formula & space group & case & theory & remark & result \\
\hline
CdMgO$_3$Zn(11-20) & P3m1, no. 156 & 6.7 Å film & vdW-DF-C09 & - & E$_{vac}$ − E$_{CBM}$ 4.13 eV \\
BaSn$_3$(0001) & P6$_3$/mmc, no. 194 & 5.4 Å film & PBEsol & - & average nearest-neighbor distance 3.194 Å; geometric slab thickness excluding atomic radii 3.149 Å; minimum interatomic distance 3.049 Å \\
F$_2$NaTl(11-20) & R-3m, no. 166 & 3.5 Å film & LDA & - & surface energy σ 0.33 J m⁻² \\
Ge$_3$Si$_2$Sn & I-4m2, no. 119 & neutral Sn vacancy, 30-atom cell, from the pure elements & RPBE & doubtful: it includes the strain energy of another functional's geometry & E$_f$ 0.59 eV \\
ordered In$_{0.4}$Al$_{0.6}$P & Imm2, no. 44 & - & HSE06@PBE & - & calculated minimum direct energy gap 2.356 eV \\
ordered SnSe$_{0.5}$Te$_{0.5}$(100) & C2/m, no. 12 & 7.1 Å film & HSE06 & doubtful: the step to a band edge, which was taken from another method's bands, may not hold here & WF 4.29 eV \\
N$_3$TaW$_2$ & Amm2, no. 38 & substitutional C impurity at the N site (next to 6 W), under -1.5% of biaxial strain in the (100) plane ({0001} on the underlying hexagonal axes), 16.7% C & PBEsol & - & electronic density of states near the Fermi level (within about 0.4 eV) 0.336 states/eV per atom \\
Ge$_6$Si$_5$Sn & Pm, no. 6 & - & LAK & - & calculated bandgap energy 0.76 eV \\